{"formula": "PtNiCuAl3", "sg": "P3m1", "case": "uniaxial [1-100] strain of -1.2%", "xc": "DFT (PBEsol)", "remark": "doubtful", "energy relative to the unstrained cell [meV/atom]": 0.544}
{"formula": "wurtzite-derived Zn3MoN4", "case": "under biaxial strain of -2% in the (001) plane", "xc": "DFT (PBEsol)", "energy relative to the unstrained cell [meV/atom]": 8.569, "mean in-plane stress, positive in tension [GPa]": -5.832}
{"formula": "wurtzite cadmium(II) selenide", "case": "under biaxial strain of -1.5% in the (11-20) plane", "xc": "DFT (r2SCAN)", "energy relative to the unstrained cell [meV/atom]": 2.971, "mean in-plane stress, positive in tension [GPa]": -0.967}
{"formula": "B2PAs", "sg": "P-4m2", "case": "+4.5% shear deformation between [100] and [001]", "xc": "PET-MAD-S 1.6 (machine-learned potential)", "energy relative to the unstrained cell [meV/atom]": 13.14, "shear stress [GPa]": 7.387}
{"formula": "ordered Ge0.625Si0.375", "sg": "R3m", "case": "uniaxial ε_[11-20] = +2.4%, ε⊥ = 0", "xc": "Tersoff (force field)", "energy relative to the unstrained cell [meV/atom]": 6.312, "uniaxial stress, positive in tension [GPa]": 3.845}
{"formula": "InAl5As3Sb3", "sg": "P3m1", "case": "-1.5% biaxial strain in the (11-20) plane", "xc": "DFT (r2SCAN)", "energy relative to the unstrained cell [meV/atom]": 4.940, "mean in-plane stress, positive in tension [GPa]": -1.973}
{"formula": "Mg2AgAlSe4", "sg": "I-42m", "case": "under biaxial strain of +0.8% in the (001) plane", "xc": "TPSS", "energy relative to the unstrained cell [meV/atom]": 0.445, "mean in-plane stress, positive in tension [GPa]": 0.347}
{"formula": "stannite Cu2HgGeS4", "case": "+1.12% shear deformation between [001] and [110]", "xc": "DFT (PBEsol)", "energy relative to the unstrained cell [meV/atom]": 0.295, "shear stress [GPa]": 0.433}
{"formula": "Cu4ZrS4", "sg": "I-42m", "case": "under biaxial strain of +0.8% in the (110) plane", "xc": "MACE-MPA-0 (machine-learned potential)", "energy relative to the unstrained cell [meV/atom]": 0.970, "mean in-plane stress, positive in tension [GPa]": 1.019}
{"formula": "ScAl5N6", "sg": "P-4m2", "case": "under biaxial strain of -1.6% in the (110) plane", "xc": "DFT (r2SCAN)", "energy relative to the unstrained cell [meV/atom]": 5.013, "mean in-plane stress, positive in tension [GPa]": -4.489}
{"formula": "Mg2SSe", "sg": "R-3m", "case": "-2% biaxial strain in the (0001) plane", "xc": "BEEF-vdW", "energy relative to the unstrained cell [meV/atom]": 7.575, "mean in-plane stress, positive in tension [GPa]": -3.198}
{"formula": "NaAlAsH", "sg": "P6_3mc", "case": "uniaxial [11-20] strain of -1%", "xc": "WC", "energy relative to the unstrained cell [meV/atom]": 0.538, "uniaxial stress, positive in tension [GPa]": -0.868}
{"formula": "RbTlPdF3Br", "sg": "Pm", "case": "-1% biaxial strain in the (001) plane", "xc": "vdW-DF", "energy relative to the unstrained cell [meV/atom]": 0.620, "mean in-plane stress, positive in tension [GPa]": -0.415}
{"formula": "Cd3ZnSe3Te", "sg": "Cm", "case": "+0.75% uniaxial strain along [100]", "xc": "DFT (r2SCAN)", "energy relative to the unstrained cell [meV/atom]": 0.248, "uniaxial stress, positive in tension [GPa]": 0.367}
{"formula": "InAlPAs", "sg": "Pmm2", "case": "under biaxial strain of +3% in the (001) plane", "xc": "rVV10", "energy relative to the unstrained cell [meV/atom]": 12.09, "mean in-plane stress, positive in tension [GPa]": 2.511}
{"formula": "NaBO2", "sg": "Cmc21", "case": "-3% uniaxial strain along [010]", "xc": "DFT (r2SCAN)", "energy relative to the unstrained cell [meV/atom]": 1.898, "uniaxial stress, positive in tension [GPa]": -1.453}
{"formula": "KNaBa2Br6", "sg": "R3", "case": "-0.75% biaxial strain in the (0001) plane", "xc": "DFT (r2SCAN)", "energy relative to the unstrained cell [meV/atom]": 0.297, "mean in-plane stress, positive in tension [GPa]": -0.160}
{"formula": "Sn2Ge3SeTe4", "sg": "R3m", "case": "under biaxial strain of -0.8% in the (11-20) plane", "xc": "rev-vdW-DF2", "energy relative to the unstrained cell [meV/atom]": 0.875, "mean in-plane stress, positive in tension [GPa]": -0.609}
{"formula": "ordered Sn0.5Ge0.25Si0.25", "sg": "R3m", "case": "under biaxial strain of +1.5% in the (0001) plane", "xc": "DFT (r2SCAN)", "energy relative to the unstrained cell [meV/atom]": 4.898, "mean in-plane stress, positive in tension [GPa]": 1.930}
{"formula": "diamond (carbon)", "case": "+1.12% shear deformation between [001] and [110]", "xc": "DFT (PBEsol)", "energy relative to the unstrained cell [meV/atom]": 1.261, "shear stress [GPa]": 6.409}
{"formula": "YScGaN3", "sg": "P3m1", "case": "uniaxial [1-100] strain of +1.5%", "xc": "DFT-LDA", "energy relative to the unstrained cell [meV/atom]": 1.463, "uniaxial stress, positive in tension [GPa]": 2.845}
{"formula": "Ba2SnPbO6", "sg": "C2/m", "case": "uniaxial ε_[100] = +2%, ε⊥ = 0", "xc": "DFT (r2SCAN)", "energy relative to the unstrained cell [meV/atom]": 4.256, "uniaxial stress, positive in tension [GPa]": 4.462}
{"formula": "PbTiO3", "sg": "P21/m", "case": "+1.5% biaxial strain in the (100) plane", "xc": "DFT (r2SCAN)", "energy relative to the unstrained cell [meV/atom]": 2.006, "mean in-plane stress, positive in tension [GPa]": 1.401}
{"formula": "W3MoS2Se6", "sg": "P3m1", "case": "+1.5% biaxial (0001) strain at constant perpendicular cell length", "xc": "optPBE-vdW", "energy relative to the unstrained cell [meV/atom]": 6.091, "mean in-plane stress, positive in tension [GPa]": 3.146}